compound & space group & case & method & E_surf [J/m²] \\
\hline
CaPd₅Ge₂(114) slab & No. 139 & - & r²SCAN & 0.98 \\
Ta₄ZnB(100) slab & No. 124 & - & r²SCAN & 2.57 \\
La₄SiO₂(107) slab & No. 139 & - & r²SCAN & 0.73 \\
K₃Ca₂F₇(100) slab & No. 139 & - & r2SCAN+rVV10 & 0.43 \\
V3W4Mo4 & C2/m & (11-1) surface & r²SCAN & 3.59 \\
Ca2BeP2 & Cmc21 & (021) surface & r²SCAN & 0.91 \\
MnFe₂Co₃(203) slab & No. 123 & - & r²SCAN & 2.82 \\
BaBiSb(102) slab & No. 11 & - & r2SCAN+rVV10 & 0.58 \\
BaFe2Al9 & P6/mmm & (21-31) surface & r²SCAN & 1.33 \\
A15 Nb₃Al(211) slab & - & - & r²SCAN & 2.12 \\
Tl₄V₂O₇(10-11) slab & No. 164 & - & r²SCAN & 0.27 \\
Nb₂Be₃Al(0001) slab & No. 194 & - & r²SCAN & 2.42 \\